Simulation summary

r²SCAN+rVV10 run on amorphous SiO2 with one OH group to six Si (modelled as Si36O75H6), reaction Si-O + H2S → Si-SH + H-O of one molecule with one Si-O bond, at one 1.61 Å bond picked as typical, with the attacked Si bonded to 4 O, and the leaving O to 2 Si at an angle of 150° to the bond, before the molecule comes (remark: the glass is a bond-switching model) finished: net Bader charge of the silicon atom under attack = 3.28 e, Bader charge on the leaving O atom = -1.64 e
r²SCAN+rVV10 run on La2Si2O7 glass, reaction Si-O + NH3 → Si-NH2 + H-O of one molecule with one Si-O bond, at one 1.61 Å bond picked as typical, with the attacked Si bonded to 4 O, and the leaving O to 1 Si and 2 La at angles of 95° and 139° to the bond, before the molecule comes (remark: a learned potential made the glass) finished: net Bader charge of the silicon atom under attack = 3.21 e, Bader charge on the leaving O atom = -1.54 e
r²SCAN+rVV10 run on Hf2Si2O5N2 glass, reaction Si-N + HBr → Si-Br + H-N of one molecule with one Si-N bond, at one 1.69 Å bond picked for a low transition state, with the attacked Si bonded to 3 O and 1 N, and the leaving N to 1 Si and 3 Hf at angles of 95°, 97° and 138° to the bond, before the molecule comes (remark: a learned potential made the glass) finished: net Bader charge of the silicon atom under attack = 3.18 e, Bader charge on the leaving N atom = -1.96 e
r²SCAN+rVV10 run on amorphous SiOCN (hydrogen content 11 at.%, cell composition Si40O40N18C10H14), reaction Si-N + HBr → Si-Br + H-N of one molecule with one Si-N bond, at one 1.75 Å bond picked for a low transition state and for a low product, with the attacked Si bonded to 2 O and 2 N, and the leaving N to 3 Si at angles of 125° and 126° to the bond, at the transition state (remark: the glass is a bond-switching model; the highest of 2 saddles) finished: net Bader charge of the silicon atom under attack = 3.06 e, Bader charge on the leaving N atom = -2.00 e, net atomic charge of the molecule's Br from Bader analysis = -0.68 e, AIM charge on the hydrogen atom being transferred = 0.45 e